DFT results

film of Pm-3m Ti3AlN(110) on R-3c GaF3(10-14)
functional: r2SCAN+rVV10
remark: this method failed a lab check: work of separation
work per unit area to separate the interface into two free surfaces: 3.35 J m-2

P63mc CdBr2(0001) [4H polytype] on P63mc InN(10-10)
functional: r2SCAN+rVV10 with HSE06 band edges
valence band offset (film relative to the substrate): -2.25 eV
conduction band offset (film relative to the substrate): 0.957 eV

I4/mmm La2BiO2(101) on F-43m GaP(100)
functional: r2SCAN+rVV10
remark: this method failed a lab check: work of separation
work per unit area to separate the interface into two free surfaces: 1.12 J m-2

P42/mnm TiO2(101) on P212121 BaSiO3(001)
functional: r2SCAN+rVV10 with HSE06 band edges
valence band offset (film relative to the substrate): 1.59 eV
conduction band offset (film relative to the substrate): -1.49 eV

film of I4/m Hf5Te4(110) on Fm-3m Na2O(110)
functional: r2SCAN+rVV10
shortest interatomic distance across the interface: 1.96 Å
interface dipole potential step ΔV: 2.09 eV

Re(0001) on top of TiC(001)
functional: r2SCAN+rVV10
reversible work per unit area to separate the interface into two free surfaces: 3.80 J m-2
work of adhesion (limited to the metal's work of cohesion): 3.80 J m-2
contact angle θ: 79.3 °
interfacial spacing d: 1.64 Å

film of I41md TaAs(103) on F-43m ZnS(110), coincidence cell 2
functional: r2SCAN+rVV10
remark: this method failed a lab check: work of separation
work per unit area to separate the interface into two free surfaces: 0.568 J m-2

film of I4/mmm In(101) on I41/amd HfSiO4(100)
functional: r2SCAN+rVV10
remark: this method failed a lab check: work of separation
work per unit area to separate the interface into two free surfaces: 0.547 J m-2